Simulation summary

crystal	symmetry	system	functional	result
tetragonal Ge2Si8TaW4	I4/mmm, #139	Ge-site Ga (Ga_{Ge}), with 12.5% gallium	r2SCAN	lattice constant a 3.237 Å; lattice constant c 39.87 Å; mean distance from the doped site to its 10 nearest neighbours 2.711 Å; change in volume per atom 0.000 %
monoclinic HfS3 (hafnium trisulfide)	P2_1/m, #11	Hf-site Li (Li_{Hf}), site fraction 1/8	r2SCAN+D3(BJ)	lattice constant a 5.124 Å; lattice constant b 3.584 Å; lattice constant c 9.090 Å; mean distance from the doped site to its 8 nearest neighbours 2.808 Å; change in volume per atom 1.377 %
rhombohedral H4La2Te	R-3m, #166	Te-site P (P_{Te}), with 25% phosphorus	r2SCAN	lattice constant a 4.087 Å; lattice constant c 23.82 Å; mean distance from the doped site to its 14 nearest neighbours 3.301 Å; change in volume per atom -2.123 %
rhombohedral HgSeTe3Zn3	R3m, #160	Hg-site Al (Al_{Hg}) (site 2 of 2), with 25% aluminum	r2SCAN	lattice constant a 4.307 Å; lattice constant c 85.42 Å; mean distance from the doped site to its 4 nearest neighbours 2.681 Å; change in volume per atom -0.365 %
PdTe2	P-3m1	W substituting for Pd, 1 in 9	r2SCAN	lattice constant a 4.040 Å; lattice constant c 5.405 Å; mean distance from the doped site to its 6 nearest neighbours 2.709 Å; change in volume per atom 1.919 %
trigonal AuCa3Ge2In3	P31m, #157	-	r2SCAN	lattice constant a 7.373 Å; lattice constant c 4.495 Å
tetragonal AgCu6Pt	P4/mmm, #123	Ag-site Au (Au_{Ag}), site fraction 1/4	r2SCAN	lattice constant a 3.710 Å; lattice constant c 7.392 Å; mean distance from the doped site to its 12 nearest neighbours 2.636 Å; change in volume per atom 0.070 %
MgCdSSe	Cm	-	HSE06	lattice constant a 13.86 Å; lattice constant b 4.185 Å; lattice constant c 11.80 Å
W2Ru3Pt	P1	-	r2SCAN	lattice constant a 2.732 Å; lattice constant b 4.762 Å; lattice constant c 7.289 Å; density 16.38 g/cm³; mean distance to the nearest neighbour 2.665 Å; mean distance from Pt to its 12 nearest neighbours 2.773 Å
SnSi6Ge7	Cm	-	r2SCAN	lattice constant a 17.34 Å; lattice constant b 3.975 Å; lattice constant c 9.739 Å
rhombohedral CdS2Te2Zn3	R3m, #160	-	r2SCAN	lattice constant a 4.131 Å; lattice constant c 41.13 Å
MgCN2	R-3m	Cr substituting for Mg, 1 in 16	r2SCAN	lattice constant a 3.255 Å; lattice constant c 14.14 Å; mean distance from the doped site to its 6 nearest neighbours 2.203 Å; change in volume per atom 0.064 %
MgZn5SSe5	Pm	Te substituting for Se (site 5 of 5), 1 in 10	r2SCAN	lattice constant a 6.995 Å; lattice constant b 4.030 Å; lattice constant c 9.875 Å; mean distance from the doped site to its 4 nearest neighbours 2.584 Å; change in volume per atom 2.047 %
Ge2Si	P-3m1	Al substituting for Ge (site 1 of 4), 1 in 24	r2SCAN	lattice constant a 3.962 Å; lattice constant c 19.32 Å; mean distance from the doped site to its 4 nearest neighbours 2.437 Å; change in volume per atom 0.474 %
monoclinic Ag2Al7Y3	C2/m, #12	Al-site Pb (Pb_{Al}) (6-fold site), site fraction 1/21	r2SCAN	lattice constant a 9.620 Å; lattice constant b 5.553 Å; lattice constant c 9.392 Å; mean distance from the doped site to its 6 nearest neighbours 2.871 Å; change in volume per atom 1.517 %
cubic Cu3Sb4Y3	I-43d, #220	Sb-site Bi (Bi_{Sb}), site fraction 1/16	r2SCAN	lattice constant a 9.582 Å; mean distance from the doped site to its 3 nearest neighbours 2.723 Å; change in volume per atom 0.442 %
Al3NP2	P-4m2	Te substituting for P (site 3 of 3), 1 in 16	r2SCAN	lattice constant a 3.635 Å; lattice constant c 15.22 Å; mean distance from the doped site to its 4 nearest neighbours 2.573 Å; change in volume per atom 1.480 %
monoclinic CdCu2GeS3Te	Cm, #8	-	r2SCAN	lattice constant a 8.034 Å; lattice constant b 7.993 Å; lattice constant c 6.672 Å
TeO3	R-3c	Au substituting for Te, 25% Au	r2SCAN	lattice constant a 4.926 Å; lattice constant c 13.09 Å; mean distance from the doped site to its 6 nearest neighbours 1.977 Å; change in volume per atom -0.709 %
monoclinic HfNbSeTe3	Pm, #6	-	r2SCAN+D3(BJ)	lattice constant a 6.516 Å; lattice constant b 3.751 Å; lattice constant c 6.694 Å
tetragonal GeS2 (germanium(IV) sulfide)	I-42d, #122	Ge-site C (C_{Ge}), site fraction 1/10	r2SCAN	lattice constant a 5.628 Å; lattice constant c 8.855 Å; mean distance from the doped site to its 4 nearest neighbours 1.845 Å; change in volume per atom -3.047 %
triclinic Cd2MgSeTe2	P1, #1	-	r2SCAN	lattice constant a 4.518 Å; lattice constant b 9.031 Å; lattice constant c 10.05 Å
monoclinic Au8CuGe2	C2/m, #12	-	r2SCAN	lattice constant a 8.078 Å; lattice constant b 10.72 Å; lattice constant c 4.927 Å
orthorhombic Br3ClMgRb2	Immm, #71	-	HSE06	lattice constant a 5.033 Å; lattice constant b 5.343 Å; lattice constant c 17.20 Å; density 3.378 g/cm³; mean distance to the nearest neighbour 2.862 Å; mean distance from Cl to its 2 nearest neighbours 2.517 Å
monoclinic I4In2Sr	C2/m, #12	I-site Se (Se_{I}) (3-fold site), site fraction 1/20	r2SCAN+rVV10	lattice constant a 15.32 Å; lattice constant b 4.687 Å; lattice constant c 10.50 Å; mean distance from the doped site to its 3 nearest neighbours 2.806 Å; change in volume per atom -1.546 %
tetragonal CrKNa2O4	I-42m, #121	K-site Ba (Ba_{K}), site fraction 1/4	r2SCAN	lattice constant a 5.750 Å; lattice constant c 7.188 Å; mean distance from the doped site to its 8 nearest neighbours 2.788 Å; change in volume per atom 0.921 %
IrNi2CuAl4	Pmm2	Au substituting for Ni (site 2 of 4), 12.5% Au	r2SCAN	lattice constant a 2.951 Å; lattice constant b 5.848 Å; lattice constant c 11.80 Å; mean distance from the doped site to its 8 nearest neighbours 2.598 Å; change in volume per atom 2.115 %
monoclinic Cd2P4Sr3	C2/m, #12	P-site Ge (Ge_{P}) (8-fold site), site fraction 1/16	r2SCAN	lattice constant a 16.15 Å; lattice constant b 4.343 Å; lattice constant c 6.955 Å; mean distance from the doped site to its nearest neighbour 2.352 Å; change in volume per atom 0.734 %
monoclinic AgMoZr6	C2/m, #12	Mo-site Re (Re_{Mo}), site fraction 1/4	r2SCAN	lattice constant a 6.661 Å; lattice constant b 6.663 Å; lattice constant c 8.309 Å; mean distance from the doped site to its 8 nearest neighbours 2.886 Å; change in volume per atom -0.235 %
trigonal AlBInP3	P3m1, #156	P-site As (As_{P}) (next to 1 B), site fraction 1/27	r2SCAN	lattice constant a 3.756 Å; lattice constant c 9.475 Å; mean distance from the doped site to its nearest neighbour 2.058 Å; change in volume per atom 0.460 %
monoclinic BaCaN4	C2, #5	N-site C (C_{N}) (site 2 of 2), site fraction 1/16	r2SCAN	lattice constant a 6.704 Å; lattice constant b 4.189 Å; lattice constant c 6.957 Å; mean distance from the doped site to its nearest neighbour 1.191 Å; change in volume per atom 1.834 %
orthorhombic Ge2Hf2NbTa	Immm, #71	Hf-site Ti (Ti_{Hf}), site fraction 1/10	r2SCAN	lattice constant a 3.818 Å; lattice constant b 3.871 Å; lattice constant c 14.71 Å; mean distance from the doped site to its 5 nearest neighbours 2.738 Å; change in volume per atom -0.607 %